SevenNet-0 (machine-learned potential) gives intermetallic Zn$_2$CuAg in Imma, orthorhombic (remark: doubtful: the cell and its end members may not have kept one structure) an alloy formation enthalpy from the Fd-3m parent compounds ZnAg and ZnCu of 16.89 meV per atom.